{"formula": "rock-salt ZnO", "xc": "HSE06", "computed energy band gap [eV]": 2.7, "measured": "ZnO (phase not stated): band gap 3.2 eV (near room temperature)"}